## triclinic InGa6Sb7 [P1], substitutional boron impurity at the gallium site (site 1 of 3), 1 out of 12
HSE06 results
remark: doubtful: the cell isn't fully relaxed
calculated widest gap near the Fermi level: 0.833 eV
calculated gap between filled and empty levels: 0.833 eV

## rhombohedral Pd4Ag [R-3m], neutral missing palladium atom (next to 3 Ag and 9 Pd), 35-atom supercell
HSE06 results
density of states within about 0.4 eV of the Fermi level: 0.963 states/eV per atom